Calculated properties

When CuAl2-type Ta₂Ni is calculated with r²SCAN, the bulk modulus is 232 GPa.
We ran r2SCAN+U on the (10-1) surface of BaMnAlF7 (C2/c) and found that its surface energy is 0.58 J/m2.
We ran r²SCAN on TiRu₃O₈ (Immm, orthorhombic) and found that its volume is 10.6 Å³/atom.
We ran PBEsol, with HSE06's band energies on SiAs₄S₈ (I4̄, tetragonal) (carriers: holes) and found that its hole mobility from full matrix elements, along the best axis is 2 cm²/(V s), its hole mobility in the basal plane, where the crystal is tetragonal, trigonal or hexagonal is 2 cm²/(V s), its hole mobility along c, where the crystal is tetragonal, trigonal or hexagonal is 2 cm²/(V s), its weighted hole mobility, the mobility times the density-of-states mass to the power 3/2 is 29 cm²/(V s), its momentum relaxation time of holes is 3 fs and its size of the Seebeck coefficient with 10¹⁸ holes per cm³, by that model is 680 μV/K.
We ran r²SCAN on RbBa₃Ca₁₂Nb₁₆O₄₈ (Pmmm, orthorhombic) and found that its contrast of the reflectance between polarisations at 633 nm is 1 points and its redness a* less yellowness b* is 46.
When ZnGaAlSiN₄ (Pc, monoclinic) is calculated with r2SCAN+rVV10, the net magnetic moment is 0.00 μB/atom.
When TaSb₂ (C2/m, monoclinic) is calculated with r2SCAN+rVV10, the shear modulus is 81 GPa and the Young's modulus is 197 GPa.
When NaAgZn₄Sc₂O₈ (P6₃/mmc, hexagonal) is calculated with r²SCAN, the formation energy is -2.22 eV/atom.